First-principles data

[r²SCAN+rVV10] Si(100)-2×1 surface with one NH2 and one H per dimer and all NH2 groups aligned on one side of the row, reaction N-H* + AlCl3 → N-AlCl2* + HCl (first ligand exchange), 1.18 nm² cell (remark: its k-points omit Γ, so the gap may be too wide): highest occupied level of the slab relative to the vacuum level before the reaction = -4.54 eV, lowest unoccupied eigenvalue of the slab prior to the step (E_vac = 0) = -3.02 eV, highest occupied level of the slab relative to the vacuum level after the reaction and removal of any gaseous product = -5.52 eV, E_LUMO − E_vac of the slab after reaction, with any gaseous byproduct removed = -4.00 eV
[r²SCAN+rVV10] α-cristobalite SiO2(101) with a single-silanol surface concentration of 4.9 × 10¹⁴ cm⁻², reaction O-BH2* + NH3 → O-BH(NH2)* + H2 (co-reactant's ligand exchange; following O-H* + BH3 → O-BH2* + H2; the grafted B is bonded to one O of the surface), 1.63 nm² cell: highest occupied level of the slab relative to the vacuum level after the reaction and removal of any gaseous product = -7.55 eV, E_LUMO − E_vac of the slab after reaction, with any gaseous byproduct removed = -1.27 eV, change in outward dipole moment per cell from the pre-reaction to the post-reaction surface (any gaseous product removed) = 0.30 e Å